Relaxed structures from a DFT study of CO2 adsorbed on Al-terminated Ni2Al3(10-11)

They can include metastable forms and reference structures, such as a clean host or a free molecule. Learned potentials proposed many of the starting structures, and made any amorphous part.

A slab (Al60CNi30O2), relaxed in rev-vdW-DF2 with the first 50 atoms held:
93
Lattice="11.7163 0 0 -5.5533 10.3166 0 0 0 22.5" pbc="T T F"
Al 5.361 1.13 6
Al 1.908 3.193 6
Al -1.546 5.256 6
Al 6.716 7.32 6
Al 3.262 9.383 6
Al 2.685 0.572 6.107
Al 8.154 1.882 6.054
Al -0.769 2.635 6.107
Al 4.7 3.946 6.054
Al 7.493 4.698 6.107
Al 1.246 6.009 6.054
Al 4.039 6.762 6.107
Al -2.208 8.072 6.054
Al 0.585 8.825 6.107
Al 6.055 10.136 6.054
Ni 9.837 0.777 7.418
Ni 6.383 2.841 7.418
Ni 2.929 4.904 7.418
Ni -0.524 6.967 7.418
Ni -3.978 9.031 7.418
Ni 7.162 0.221 7.528
Ni 3.708 2.284 7.528
Ni 0.254 4.348 7.528
Ni -3.2 6.411 7.528
Ni 5.063 8.474 7.528
Al 2.598 0.427 8.839
Al -0.856 2.49 8.839
Al 7.407 4.553 8.839
Al 3.953 6.617 8.839
Al 0.499 8.68 8.839
Al 5.391 1.179 8.892
Al 8.184 1.932 8.946
Al 1.937 3.243 8.892
Al 4.73 3.995 8.946
Al -1.517 5.306 8.892
Al 1.276 6.059 8.946
Al 6.746 7.369 8.892
Al -2.178 8.122 8.946
Al 3.292 9.433 8.892
Al 6.085 10.185 8.946
Ni 7.074 0.074 10.257
Ni 3.62 2.138 10.257
Ni 0.166 4.201 10.257
Ni -3.287 6.264 10.257
Ni 4.975 8.328 10.257
Ni 0.945 1.582 10.366
Ni 9.207 3.645 10.366
Ni 5.753 5.708 10.366
Ni 2.299 7.771 10.366
Ni -1.155 9.835 10.366
Al 8.091 1.813 11.649
Al 4.643 3.882 11.646
Al -2.236 7.991 11.646
Al 6.024 10.047 11.649
Al 2.622 0.431 11.714
Al -0.834 2.526 11.706
Al 7.4 4.576 11.714
Al 1.187 5.91 11.678
Al 3.336 9.506 11.681
Al 5.399 1.235 11.773
Al 1.974 3.278 11.752
Al -1.503 5.355 11.752
Al 3.988 6.657 11.754
Al 6.791 7.402 11.773
Al 0.518 8.73 11.754
Ni 2.199 7.604 13.119
Ni 9.9 0.882 13.214
Ni 0.846 1.4 13.201
Ni 9.094 3.471 13.201
Ni 2.965 4.981 13.235
Ni -0.473 7.035 13.236
Ni 6.44 2.927 13.281
Ni 5.599 5.521 13.302
Ni -3.929 9.121 13.28
Ni -1.246 9.61 13.302
Al 3.263 9.384 14.301
Al 2.772 0.696 14.443
Al 8.037 1.633 14.442
Al 1.853 3.215 14.439
Al 4.485 3.588 14.392
Al 7.561 4.835 14.443
Al -1.501 5.218 14.44
Al -2.421 7.713 14.392
Al 5.891 9.915 14.443
Al 5.459 1.038 14.468
Al -0.744 2.676 14.472
Al 6.588 7.362 14.468
Al 1.109 5.779 14.566
Al 3.931 6.721 14.673
Al 0.601 8.712 14.672
C 1.823 6.974 16.052
O 3.093 6.911 16.36
O 1.166 8.063 16.359

A slab (Al60CNi30O2), relaxed in rev-vdW-DF2 with the first 50 atoms held:
93
Lattice="11.7163 0 0 -5.5533 10.3166 0 0 0 22.5" pbc="T T F"
Al 5.361 1.13 6
Al 1.908 3.193 6
Al -1.546 5.256 6
Al 6.716 7.32 6
Al 3.262 9.383 6
Al 2.685 0.572 6.107
Al 8.154 1.882 6.054
Al -0.769 2.635 6.107
Al 4.7 3.946 6.054
Al 7.493 4.698 6.107
Al 1.246 6.009 6.054
Al 4.039 6.762 6.107
Al -2.208 8.072 6.054
Al 0.585 8.825 6.107
Al 6.055 10.136 6.054
Ni 9.837 0.777 7.418
Ni 6.383 2.841 7.418
Ni 2.929 4.904 7.418
Ni -0.524 6.967 7.418
Ni -3.978 9.031 7.418
Ni 7.162 0.221 7.528
Ni 3.708 2.284 7.528
Ni 0.254 4.348 7.528
Ni -3.2 6.411 7.528
Ni 5.063 8.474 7.528
Al 2.598 0.427 8.839
Al -0.856 2.49 8.839
Al 7.407 4.553 8.839
Al 3.953 6.617 8.839
Al 0.499 8.68 8.839
Al 5.391 1.179 8.892
Al 8.184 1.932 8.946
Al 1.937 3.243 8.892
Al 4.73 3.995 8.946
Al -1.517 5.306 8.892
Al 1.276 6.059 8.946
Al 6.746 7.369 8.892
Al -2.178 8.122 8.946
Al 3.292 9.433 8.892
Al 6.085 10.185 8.946
Ni 7.074 0.074 10.257
Ni 3.62 2.138 10.257
Ni 0.166 4.201 10.257
Ni -3.287 6.264 10.257
Ni 4.975 8.328 10.257
Ni 0.945 1.582 10.366
Ni 9.207 3.645 10.366
Ni 5.753 5.708 10.366
Ni 2.299 7.771 10.366
Ni -1.155 9.835 10.366
Al 8.121 1.803 11.643
Al 4.647 3.857 11.636
Al 1.192 5.942 11.643
Al 2.614 0.453 11.723
Al -0.846 2.505 11.717
Al 7.429 4.583 11.719
Al 3.968 6.651 11.719
Al 6.783 7.431 11.69
Al -2.268 7.979 11.692
Al 0.507 8.696 11.718
Al 6.001 10.038 11.692
Al 5.43 1.216 11.755
Al 1.951 3.295 11.755
Al -1.483 5.349 11.78
Al 3.314 9.482 11.779
Ni 0.845 1.417 13.186
Ni 9.087 3.47 13.222
Ni 5.633 5.508 13.163
Ni 2.202 7.583 13.221
Ni -3.932 9.108 13.172
Ni -1.252 9.669 13.186
Ni 9.956 0.842 13.347
Ni 6.45 2.915 13.26
Ni 2.963 4.997 13.26
Ni -0.524 7.102 13.347
Al 6.712 7.315 14.318
Al 5.358 1.122 14.441
Al 8 1.549 14.401
Al -0.71 2.781 14.448
Al 1.903 3.187 14.441
Al 4.536 3.671 14.412
Al 1.025 5.715 14.4
Al 0.685 8.945 14.449
Al 2.738 0.661 14.535
Al 7.473 4.747 14.489
Al -1.682 5.344 14.476
Al 4.09 6.766 14.49
Al 3.404 9.305 14.476
Al -2.337 8.034 14.703
Al 6.083 10.005 14.703
C -3.512 9.811 16.049
O -2.841 8.741 16.388
O -4.772 9.897 16.388

A slab (Al60CNi30O2), relaxed in rev-vdW-DF2 with the first 50 atoms held:
93
Lattice="11.7163 0 0 -5.5533 10.3166 0 0 0 22.5" pbc="T T F"
Al 5.361 1.13 6
Al 1.908 3.193 6
Al -1.546 5.256 6
Al 6.716 7.32 6
Al 3.262 9.383 6
Al 2.685 0.572 6.107
Al 8.154 1.882 6.054
Al -0.769 2.635 6.107
Al 4.7 3.946 6.054
Al 7.493 4.698 6.107
Al 1.246 6.009 6.054
Al 4.039 6.762 6.107
Al -2.208 8.072 6.054
Al 0.585 8.825 6.107
Al 6.055 10.136 6.054
Ni 9.837 0.777 7.418
Ni 6.383 2.841 7.418
Ni 2.929 4.904 7.418
Ni -0.524 6.967 7.418
Ni -3.978 9.031 7.418
Ni 7.162 0.221 7.528
Ni 3.708 2.284 7.528
Ni 0.254 4.348 7.528
Ni -3.2 6.411 7.528
Ni 5.063 8.474 7.528
Al 2.598 0.427 8.839
Al -0.856 2.49 8.839
Al 7.407 4.553 8.839
Al 3.953 6.617 8.839
Al 0.499 8.68 8.839
Al 5.391 1.179 8.892
Al 8.184 1.932 8.946
Al 1.937 3.243 8.892
Al 4.73 3.995 8.946
Al -1.517 5.306 8.892
Al 1.276 6.059 8.946
Al 6.746 7.369 8.892
Al -2.178 8.122 8.946
Al 3.292 9.433 8.892
Al 6.085 10.185 8.946
Ni 7.074 0.074 10.257
Ni 3.62 2.138 10.257
Ni 0.166 4.201 10.257
Ni -3.287 6.264 10.257
Ni 4.975 8.328 10.257
Ni 0.945 1.582 10.366
Ni 9.207 3.645 10.366
Ni 5.753 5.708 10.366
Ni 2.299 7.771 10.366
Ni -1.155 9.835 10.366
Al 8.09 1.795 11.624
Al 4.642 3.864 11.641
Al 6.007 10.056 11.643
Al 2.608 0.448 11.717
Al -0.839 2.519 11.713
Al 7.418 4.579 11.705
Al 1.193 5.908 11.683
Al 3.97 6.627 11.687
Al -2.248 7.975 11.654
Al 0.491 8.683 11.704
Al 5.408 1.216 11.763
Al 1.965 3.288 11.779
Al -1.486 5.338 11.783
Al 6.775 7.417 11.757
Al 3.312 9.47 11.757
Ni 2.223 7.637 13.149
Ni 9.855 0.817 13.245
Ni 0.821 1.424 13.241
Ni 9.079 3.445 13.161
Ni 2.991 5.02 13.234
Ni 5.686 5.535 13.169
Ni -1.275 9.663 13.191
Ni 6.392 2.922 13.259
Ni -0.45 7 13.323
Ni -3.911 9.1 13.273
Al 7.942 1.585 14.388
Al 4.534 3.754 14.437
Al 4.136 6.845 14.427
Al 0.626 8.935 14.438
Al 5.89 9.82 14.407
Al 2.685 0.618 14.498
Al 5.286 1.146 14.471
Al -0.869 2.54 14.456
Al 1.934 3.205 14.516
Al 7.515 4.691 14.489
Al -1.606 5.226 14.503
Al 6.783 7.258 14.455
Al -2.304 7.835 14.46
Al 3.247 9.358 14.486
Al 1.307 6.039 14.598
O -0.652 3.909 15.72
C 0.722 4.214 15.768
O 0.958 5.391 16.301

A slab (Al60CNi30O2), relaxed in rev-vdW-DF2 with the first 50 atoms held:
93
Lattice="11.7163 0 0 -5.5533 10.3166 0 0 0 22.5" pbc="T T F"
Al 5.361 1.13 6
Al 1.908 3.193 6
Al -1.546 5.256 6
Al 6.716 7.32 6
Al 3.262 9.383 6
Al 2.685 0.572 6.107
Al 8.154 1.882 6.054
Al -0.769 2.635 6.107
Al 4.7 3.946 6.054
Al 7.493 4.698 6.107
Al 1.246 6.009 6.054
Al 4.039 6.762 6.107
Al -2.208 8.072 6.054
Al 0.585 8.825 6.107
Al 6.055 10.136 6.054
Ni 9.837 0.777 7.418
Ni 6.383 2.841 7.418
Ni 2.929 4.904 7.418
Ni -0.524 6.967 7.418
Ni -3.978 9.031 7.418
Ni 7.162 0.221 7.528
Ni 3.708 2.284 7.528
Ni 0.254 4.348 7.528
Ni -3.2 6.411 7.528
Ni 5.063 8.474 7.528
Al 2.598 0.427 8.839
Al -0.856 2.49 8.839
Al 7.407 4.553 8.839
Al 3.953 6.617 8.839
Al 0.499 8.68 8.839
Al 5.391 1.179 8.892
Al 8.184 1.932 8.946
Al 1.937 3.243 8.892
Al 4.73 3.995 8.946
Al -1.517 5.306 8.892
Al 1.276 6.059 8.946
Al 6.746 7.369 8.892
Al -2.178 8.122 8.946
Al 3.292 9.433 8.892
Al 6.085 10.185 8.946
Ni 7.074 0.074 10.257
Ni 3.62 2.138 10.257
Ni 0.166 4.201 10.257
Ni -3.287 6.264 10.257
Ni 4.975 8.328 10.257
Ni 0.945 1.582 10.366
Ni 9.207 3.645 10.366
Ni 5.753 5.708 10.366
Ni 2.299 7.771 10.366
Ni -1.155 9.835 10.366
Al 4.645 3.866 11.638
Al -2.254 7.987 11.632
Al 5.996 10.056 11.646
Al 2.602 0.45 11.694
Al 8.11 1.796 11.651
Al -0.838 2.525 11.741
Al 1.974 3.278 11.75
Al 7.418 4.567 11.706
Al 1.186 5.902 11.689
Al 3.975 6.639 11.725
Al 0.483 8.666 11.66
Al 5.417 1.222 11.772
Al -1.499 5.354 11.767
Al 6.783 7.409 11.761
Al 3.308 9.471 11.802
Ni 2.213 7.63 13.113
Ni 0.819 1.399 13.208
Ni 9.105 3.463 13.21
Ni 2.933 4.998 13.244
Ni 5.66 5.51 13.209
Ni -3.899 9.119 13.237
Ni -1.292 9.665 13.174
Ni 9.87 0.84 13.311
Ni 6.424 2.941 13.276
Ni -0.433 7.031 13.295
Al 0.623 8.951 14.339
Al 2.718 0.694 14.436
Al 7.961 1.602 14.417
Al 1.779 3.269 14.422
Al 4.477 3.671 14.391
Al 7.594 4.814 14.447
Al -2.373 7.741 14.38
Al 5.904 9.823 14.402
Al 5.327 1.131 14.477
Al -0.786 2.608 14.537
Al -1.408 5.179 14.46
Al 4.091 6.714 14.518
Al 6.694 7.326 14.457
Al 3.251 9.367 14.633
Al 1.232 5.964 14.707
C 2.912 7.359 16.043
O 1.824 6.694 16.338
O 2.982 8.618 16.381

A slab (Al60CNi30O2), relaxed in rev-vdW-DF2 with the first 50 atoms held:
93
Lattice="11.7163 0 0 -5.5533 10.3166 0 0 0 22.5" pbc="T T F"
Al 5.361 1.13 6
Al 1.908 3.193 6
Al -1.546 5.256 6
Al 6.716 7.32 6
Al 3.262 9.383 6
Al 2.685 0.572 6.107
Al 8.154 1.882 6.054
Al -0.769 2.635 6.107
Al 4.7 3.946 6.054
Al 7.493 4.698 6.107
Al 1.246 6.009 6.054
Al 4.039 6.762 6.107
Al -2.208 8.072 6.054
Al 0.585 8.825 6.107
Al 6.055 10.136 6.054
Ni 9.837 0.777 7.418
Ni 6.383 2.841 7.418
Ni 2.929 4.904 7.418
Ni -0.524 6.967 7.418
Ni -3.978 9.031 7.418
Ni 7.162 0.221 7.528
Ni 3.708 2.284 7.528
Ni 0.254 4.348 7.528
Ni -3.2 6.411 7.528
Ni 5.063 8.474 7.528
Al 2.598 0.427 8.839
Al -0.856 2.49 8.839
Al 7.407 4.553 8.839
Al 3.953 6.617 8.839
Al 0.499 8.68 8.839
Al 5.391 1.179 8.892
Al 8.184 1.932 8.946
Al 1.937 3.243 8.892
Al 4.73 3.995 8.946
Al -1.517 5.306 8.892
Al 1.276 6.059 8.946
Al 6.746 7.369 8.892
Al -2.178 8.122 8.946
Al 3.292 9.433 8.892
Al 6.085 10.185 8.946
Ni 7.074 0.074 10.257
Ni 3.62 2.138 10.257
Ni 0.166 4.201 10.257
Ni -3.287 6.264 10.257
Ni 4.975 8.328 10.257
Ni 0.945 1.582 10.366
Ni 9.207 3.645 10.366
Ni 5.753 5.708 10.366
Ni 2.299 7.771 10.366
Ni -1.155 9.835 10.366
Al 4.638 3.87 11.63
Al 1.197 5.93 11.632
Al -2.261 7.987 11.642
Al 2.605 0.435 11.696
Al 5.412 1.227 11.747
Al 8.1 1.794 11.658
Al -0.854 2.498 11.702
Al 7.418 4.582 11.712
Al 3.973 6.664 11.748
Al 0.537 8.717 11.74
Al 3.343 9.501 11.701
Al 6.012 10.04 11.682
Al 1.948 3.278 11.773
Al -1.491 5.346 11.754
Al 6.772 7.417 11.771
Ni 0.853 1.423 13.195
Ni 6.442 2.902 13.243
Ni 9.097 3.496 13.171
Ni 5.615 5.52 13.197
Ni -1.241 9.659 13.15
Ni 9.904 0.854 13.303
Ni 2.957 4.945 13.259
Ni -0.511 7.038 13.254
Ni 2.186 7.558 13.251
Ni -3.945 9.135 13.263
Al 3.052 9.485 14.334
Al 2.787 0.638 14.441
Al 5.486 1.026 14.432
Al -0.716 2.774 14.441
Al 4.54 3.6 14.39
Al 1.013 5.662 14.383
Al -2.357 7.904 14.445
Al 8.079 1.753 14.486
Al 1.912 3.148 14.499
Al 7.461 4.713 14.492
Al -1.655 5.293 14.459
Al 6.774 7.263 14.473
Al 0.534 8.763 14.549
Al 3.962 6.635 14.56
Al 6.016 10.066 14.585
C 5.497 8.023 15.865
O 4.405 7.37 16.202
O 5.568 9.284 16.217
